formula  space group  case  functional  remark  result
rhombohedral AlF3  -  Ta interstitial  r2SCAN with HSE06 band edges  a lower state may be missing; spin-orbit coupling matters here, and is left out; less sure for a partly filled d or f shell; an unsure finite-size correction; the host's gap may be too narrow  charge-state transition level (2+/+) referenced to the VBM 6.12 eV; charge-state transition level (2+/+) under the CBM 4.39 eV
the gas-phase ion-pair formation e⁻ + Si(CH2tBu)F3 → SiF3⁻ + CH2tBu⁺ (rearranged) + e⁻  -  -  B2GP-PLYP-D3(BJ)//ωB97X-D3(BJ)  not checked against measurements  reaction threshold energy from thermochemistry at 0 K 8.30 eV
Co(Me-amd)2 adsorbed on Co/Si-terminated CoSi(100) precovered with 6.4 Cl per nm²  -  1.56 nm² cell, Me-amd: N,N'-dimethylacetamidinate  rev-vdW-DF2  -  maximum C-C bond length within the adsorbate 1.50 Å
gas-phase reaction SnH3(NEtMe) → SnH3(NHMe) + C2H4  -  -  PBE0-D3(BJ)  -  imaginary frequency of the transition state (absolute value) 1124 cm^-1; r‡(C···H), breaking 1.698 Å; r‡(N···C), breaking 1.553 Å; N···H separation in the TS structure for the nascent bond 1.152 Å
β-Si3N4(0001) covered with NH2 (6.0 nm⁻²) and NH (6.0 nm⁻²)  -  band of the antisymmetric C-H stretch of CH3 bonded to O (5 modes per cell) at the reacting site after the step N-H* + Hf(OMe)4 → N-Hf(OMe)3* + MeOH, supercell cross-section 1.5 nm²  r2SCAN+rVV10  the product may have lower forms  average bond length for the stretching mode 1.100 Å; Cartesian spring constant between the bonded atoms along the internuclear axis 27.5 eV/Å²
gaseous RuHCl  -  name: chlorohydridoruthenium  ωB97M-V without VV10//ωB97X-D3(BJ)  not checked against measurements; a ground state's spin is unsure  orientationally averaged static electronic polarizability 8.20 Å^3
cubic RhAl  No. 221  free-standing (110) nanofilm (thickness 1.05 nm), 5 layers of atoms, upper face decorated with ordered nitrogen adatoms (8 nm⁻²), J ∥ [001], T = 300 K  r²SCAN  not checked against measurements; magnetic here, unlike the bulk, perhaps spuriously; functionals differ widely on its moments; the adsorbed layer is unstable against desorbing as molecules  ballistic conductance per unit width 7.95 G₀/nm; area-specific ballistic conductance G_bal/A 0.585 ×10¹⁵ S/m²; (G_bal/A)/(G_bal/A)_bulk 1.25; σ/σ_bulk (same constant τ) 0.975; majority-spin fraction of the ballistic conductance 49 %; ballistic conductance relative to the clean film along the same crystal direction 0.881
gas-phase dissociative ionization e⁻ + TiCp(NMe2) → Ti(NMe2) + Cp⁺ + 2 e⁻  -  -  B2GP-PLYP-D3(BJ)//ωB97X-D3(BJ)  not checked against measurements; a ground state's spin is unsure  reaction threshold energy from thermochemistry at 0 K 12.64 eV
ZrF4 (bulk)  C2/c  etch reaction ZrF4(s) + 4 C2H6(g) → Zr(C2H5)4(g) + 4 HF(g)  RPBE//r2SCAN+rVV10  only r2SCAN+rVV10 has a lab check's verdict  overall energy of reaction per atom etched 10.73 eV
the gas-phase reaction Zr(NMe2)3(acac) → Zr(NMe2)3 + acac  -  acac: acetylacetonato  a collision-limit estimate on ωB97M-V//PBE0-D3(BJ)  not checked against measurements  maximum possible log10 k∞ at 200 °C, k∞ in s⁻¹ -35.3; maximum possible log10 k∞ at 300 °C, k∞ in s⁻¹ -25.5; maximum possible log10 k∞ at 400 °C, k∞ in s⁻¹ -18.6
amorphous In-Ga-Zn oxide (In:Ga:Zn = 2:1:1)  -  O atom (bonded to 3 In and 1 Zn; 3.49 Å from the defect) at an O vacancy holding two H (charge +2; as one H on metal and a hydroxyl; the missing O was bonded to 2 In and 2 Zn; nearest metals Zn at 1.9 Å, In at 2.2 Å, In at 2.2 Å, Zn at 2.6 Å and Zn at 3.5 Å)  r²SCAN  not checked against measurements; a learned potential made the glass; without the cell's charged background, about 0.2 eV higher per unit of positive charge; with the core hole its sign may differ  initial-state O 1s binding energy relative to the average for oxygen in the defect-free film 0.63 eV; initial-state O 1s core-level shift (CLS) from the same atom's binding energy in the pristine structure 0.13 eV
cluster of 3 Cu atoms on adsorbate-free tetragonal W2N(001) isostructural with β-Mo2N  -  most favorable adsorption geometry found, cluster unreacted with the surface  RPBE  the same calculation in r2SCAN+rVV10 missed its lab check; the surface is metastable, as it has a lower form  average adatom–adatom binding energy per atom of the cluster, isolated-adatom reference (positive = attractive) -0.03 eV; adatom detachment energy (one atom, final state an isolated adatom) 0.50 eV; energy per atom above the bulk-metal reference 0.16 eV; Eb/n relative to isolated gas-phase atoms (positive = bound) 2.88 eV
adsorbed Cu monomer on Rh(111) stretched biaxially by 3%  -  -  transition-state theory on RPBE with PBEsol's prefactor  not checked against measurements; the program warned about an electronic state  adatom hop rate per path along the easy diffusion direction at 25 °C 3.8e+10 s⁻¹; adatom hop rate per path along the easy diffusion direction at 100 °C 8.3e+10 s⁻¹
ligand redistribution AlCl3(g) + Si2H6(g) → AlHCl2(g) + SiH3SiH2Cl(g)  -  -  ωB97M-V//ωB97X-D3(BJ)  not checked against measurements  ΔrH(298 K) 58.5 kJ mol⁻¹; reaction Gibbs free energy (T = 100 °C, p = 1 bar) 50.1 kJ mol⁻¹; reaction Gibbs free energy (T = 200 °C, p = 1 bar) 47.9 kJ mol⁻¹; reaction Gibbs free energy (T = 300 °C, p = 1 bar) 45.8 kJ mol⁻¹; reaction Gibbs free energy (T = 400 °C, p = 1 bar) 43.7 kJ mol⁻¹
gaseous SnCl2(NH2)2  -  name: diamidodichlorotin  ωB97M-V//ωB97X-D3(BJ)  -  weight of Sn-centered 5s orbitals in the relaxed anion's excess-electron orbital 28 %; weight of Cl-centered 3p orbitals in the relaxed anion's excess-electron orbital 23 %; weight of Sn-centered 5p orbitals in the relaxed anion's excess-electron orbital 23 %; weight of N-centered 2p orbitals in the relaxed anion's excess-electron orbital 21 %; residual weight of the relaxed anion's extra-electron orbital after projecting out the occupied free-atom shells 5 %; rms radius of the added electron's orbital at the anion equilibrium geometry 2.2 Å
polar Pca2₁ ZrO2 containing Ca on 3.12% of cation sites together with compensating O-site vacancies on 1.56% of O sites  -  single-domain (001) epitaxial film at +3% in-plane biaxial strain, single Zr31CaO63 SQS, 1 ∥ long axis, 3 ∥ polarization defined relative to the fluorite phase  r2SCAN+rVV10  -  clamped-ion piezoelectric coefficient e33 0.53 C/m²; ion-relaxation contribution to e33 -2.95 C/m²; elastic stiffness coefficient C33, clamped-ion contribution 387 GPa
polar Pca2₁ HfO2 containing Ca on 3.12% of cation sites together with compensating O-site vacancies on 1.56% of O sites  -  +2% biaxially strained (001) film, disorder represented by a single Hf31CaO63 SQS, concerted polarization flip, polar and spacer layers exchanging roles  r2SCAN+rVV10  not checked against measurements  energy difference between the reversed and initial states at fixed dopant positions 10.3 meV per formula unit; spontaneous polarization Ps (half the switched charge along c) 43.3 μC/cm²
gaseous SiCl3(NEt2)  -  name: trichloro(diethylamino)silane  ωB97M-V without VV10//ωB97X-D3(BJ)  -  permanent electric dipole moment 2.77 D
vacancy–substitutional complex V_S–Fe_W in a freestanding 2H-WS2 sheet  -  -  r2SCAN+rVV10  -  favored charge state with the Fermi energy at the gap centre 0.00 e
a-InGaZnO4 cooled at a rate of 270 × 10¹² K/s  -  H atom (neighbours Zn at 1.66 Å (which has 4 O), In at 1.93 Å (5 O); nearest O at 2.39 and 2.48 Å) at an O vacancy holding one H (charge -1; as H on metal; the missing O was bonded to 1 In, 1 Ga and 1 Zn; nearest metals Zn at 1.6 Å, In at 2.0 Å, Ga at 2.5 Å, Zn at 3.1 Å and Zn at 3.5 Å)  r²SCAN  such values missed their lab check, which had only other elements; a learned potential made the glass; it may ionize in a larger cell; metals trap two of the electrons, and in HSE06 such forms are almost never as stable as charge +1; includes a lasting rearrangement of the glass  ²H quadrupolar coupling constant (C_Q) -0.039 MHz; electric field gradient asymmetry parameter 0.59
the gas-phase dissociative ionization e⁻ + PhNMe2 → C8H10N⁺ (SMILES [CH2]N(C)c1ccccc1) + H + 2 e⁻  -  parent molecule: N,N-dimethylaniline  ωB97M-V//ωB97X-D3(BJ)  -  reaction threshold energy from thermochemistry at 0 K 9.39 eV
CuAu-I GaAlAs2  -  Li interstitial, ordered structure, atoms exchanged with the bulk elements  HSE06  a lower state may be missing; not checked against measurements  ΔHf (EF = E_VBM + Eg/2) -0.40 eV; preferred defect charge q with the electron chemical potential at mid-gap 1 e; defect formation energy at the valence band maximum (q = +1) -1.32 eV
orthorhombic Ru5Si3  No. 55  r2SCAN-optimized geometry with lattice parameters c < a < b  HSE06 + Boltzmann transport with a constant mean free path  not checked against measurements  orbital magnetoresistance with the field perpendicular to the current (three-axis average, field × mean free path = 100 T nm) 1.5 %; orbital magnetoresistance with the field perpendicular to the current (three-axis average, field × mean free path = 1000 T nm) 36 %; ordinary (orbital) longitudinal magnetoresistance averaged over three axes at a field–mean-free-path product of 100 T nm 0.54 %; ordinary (orbital) longitudinal magnetoresistance averaged over three axes at a field–mean-free-path product of 1000 T nm 15 %
CH3CH2CH3* on Si-terminated TiSi(210) (cell axes b < c < a)  -  -  r2SCAN+rVV10//rev-vdW-DF2  the same calculation in rev-vdW-DF2 missed its lab check on binding energies  harmonic-oscillator adsorption free energy at 10 Pa, 200 °C 0.65 eV; harmonic-oscillator adsorption free energy at 10 Pa, 300 °C 0.87 eV; harmonic-oscillator adsorption free energy at 10 Pa, 400 °C 1.09 eV